Simulation summary

formula	system	method	remark	result
indium zinc oxide (amorphous, 5 In per 1 Zn)	In atom (bonded to 5 O and 1 H; to 5 O without the defect; 2.02 Å from the defect) at an O vacancy holding one H (charge -1; as H on metal; the missing O was bonded to 3 In; nearest metals In at 1.7 Å, In at 2.0 Å, In at 2.3 Å, In at 2.9 Å and Zn at 3.4 Å)	HSE06 on r2SCAN geometries	such values missed their lab check, which had only other elements; a learned potential made the glass; the structure isn't a minimum in HSE06; it may ionize in a larger cell; metals trap two of the electrons, and in HSE06 such forms are almost never as stable as charge +1	quadrupole coupling constant C_Q of ¹¹⁵In -142 MHz
am-In2O3	In atom (bonded to 6 O at 2.07 to 2.57 Å), pristine, quenched model 6	r2SCAN with semicore states	such values missed their lab check, which had only other elements; a learned potential made the glass	quadrupole coupling constant C_Q of ¹¹⁵In -176 MHz
indium zinc oxide (amorphous, 2 In per 1 Zn)	In atom (bonded to 5 O; 3.43 Å from the defect) at interstitial H (charge +1; as a hydroxyl; nearest metals Zn at 2.4 Å, Zn at 2.6 Å, In at 2.7 Å, In at 2.9 Å and In at 2.9 Å)	r2SCAN	such values missed their lab check, which had only other elements; a learned potential made the glass	quadrupole coupling constant C_Q of ¹¹⁵In 160 MHz; quadrupolar asymmetry 0.36
indium gallium oxide (amorphous, 3 In per 1 Ga)	In atom (bonded to 6 O; 3.40 Å from the defect) at an O vacancy holding one H (charge +1; as H on metal; the missing O was bonded to 4 In; nearest metals In at 2.0 Å, In at 2.2 Å, In at 2.4 Å, In at 2.6 Å and In at 3.3 Å)	LAK on r2SCAN geometries	such values missed their lab check, which had only other elements; a learned potential made the glass; the sign means little, as η is near 1	quadrupole coupling constant C_Q of ¹¹⁵In -146 MHz